First-principles data

With r2SCAN+rVV10, we obtain for Hg8Zn3ReTe12 (P1) (remark: the magnetic order is undecided) a magnetization M of 0.00 μ_B/atom.
Calculations on hexagonal C<sub>2</sub>InTh<sub>3</sub> (P6<sub>3</sub>/mmc) with r2SCAN yield a magnetization M of 0.00 μ_B/atom.
Calculations on tetragonal AgGaS<sub>4</sub>Zn<sub>2</sub> (I-42m) with r2SCAN yield a magnetization M of 0.00 μ_B/atom.
Calculations on huntite-type Al<sub>3</sub>B<sub>4</sub>O<sub>12</sub>Tb with r2SCAN (remark: 4f moments left out) yield a magnetization M of 0.00 μ_B/atom.
With r2SCAN+rVV10, we obtain for Sm2In3Sn3 (Pmmm) (remark: 4f moments left out) a magnetization M of 0.00 μ_B/atom.
Calculations on Ba2CaSi4B2O14 (I-42m) with PBE0 yield a magnetization M of 0.00 μ_B/atom.
With r2SCAN, we obtain for Ca7Ce8Re8AgH48 (F-43m) (remark: the magnetic order is undecided) a magnetization M of 0.10 μ_B/atom.
Calculations on rhombohedral O<sub>3</sub>RaTi (R3m) with r2SCAN+rVV10 yield a magnetization M of 0.00 μ_B/atom.